First-principles data

According to DFT-PBEsol, anatase-type TiO₂ with Hf occupying 2 of the Ti sites in 8 formula units (single quasirandom supercell with P1̄ symmetry at zero stress) (remark: not checked against measurements; functionals give different space groups) has a lowest Γ-point optical phonon frequency (24-atom cell, no LO-TO splitting) of 24 cm^-1 and an ω_max(Γ) (optical modes, 24-atom cell, no LO-TO splitting) of 833 cm^-1. According to ωB97X-D3(BJ), gaseous ZnH(NiPr2)⁺ (doublet, cation of: (diisopropylamido)hydridozinc) has a vibrational zero-point energy of 5.479 eV.